compound	symmetry	functional	mean density of states in a window of roughly ±0.2 eV centred on E_F [states/eV per atom]
TaN	P63/mmc, #194	PBEsol	0.168
NiAs-type TiS	-	LAK	0.617